Calculated properties

compound  space group  method  result
Sc3CoAg2  P4/mmm  r2SCAN  mean density of states in a window of roughly ±0.2 eV centred on EF 0.600 states/eV per atom; spin polarization near the Fermi level 14.10 %; maximum local spin moment 1.295 Bohr magnetons
LaCuO3  Pm-3m  PBEsol  mean density of states in a window of roughly ±0.2 eV centred on EF 0.224 states/eV per atom